Formula & Space group & Method & DOS near EF (about ±0.2 eV) [states/eV per atom] \\
\hline
Ti2TaGeSi5 & C2 & DFT (r2SCAN) & 0.279 \\